DFT results

- YRu₂Si₂ [No. 139]: vdW-DF2 (remark: doubtful: it includes the strain energy of another functional's geometry) formation energy from the elements -0.67 eV per atom
- GeO [No. 129], P = 0.5 GPa: r2SCAN+rVV10 ΔV/V_0 -1.054 %
- W₂CSi [No. 166]: PET-OMAD-S (machine-learned potential) (remark: without LO-TO splitting) highest-frequency Γ mode without LO–TO splitting 770 cm^-1
- W₆C₅ [No. 12]: LDA formation energy from the elements 0.06 eV per atom